DFT results

[HSE06] interstitial C near the interface of SiO2 on 4H-SiC(1-100), 0.6 Å into the amorphous SiO2 from interface 2, bonded to 1 C + 1 O at charge +2, bonded to 1 C + 2 Si at charge -2 (remark: one site in one model): net magnetic moment (spin only) in charge state -1 = 1 Bohr magnetons, d_min of the C atom (bond to O, q = -1) = 1.388 Å, IAO charge on the carbon atom (q = -1) = -0.19 e, maximum Hirshfeld spin moment on a single atom (C), charge state -1 = 0.43 Bohr magnetons